First-principles data

Calculations on a single CuInP2S6-type layer of CuInP2S6 (under +1% biaxial strain, homogeneous polarization switching with fixed lattice constants) with LDA (remark: not checked against measurements) yield a switching barrier of 236.43 meV per 10-atom cell.